{"compound": "bare amorphous HfO2 surface", "system": "HfCl4 adsorbed on a full inhibitor layer of aniline (bound by aniline → C6H6N* + H*; 1.7 per nm²), less one molecule per cell,, 1.19 nm² supercell", "method": "HSE06-D3(BJ)//r2SCAN+rVV10", "remark": "not checked against measurements; one patch of a glass that a learned potential made; the reference layer relaxed to a lower form", "molecular adsorption energy (negative if bound) [eV]": -3.30}
{"compound": "bare cobalt(0001)", "system": "reaction C2H5O* → C2H4O + H* at a full inhibitor layer of ethanol (bound by EtOH → C2H5O* + ½ H2; 5.4 per nm²), 1.47 nm² supercell", "method": "RPBE//r2SCAN+rVV10", "remark": "r2SCAN+rVV10 missed its lab check on layers' densities and losses", "activation barrier [eV]": 1.14, "reaction energy (to the adsorbed products) [eV]": 0.88, "reaction energy (to the separated products) [eV]": -0.15, "desorption energy of the gaseous product [eV]": -1.03}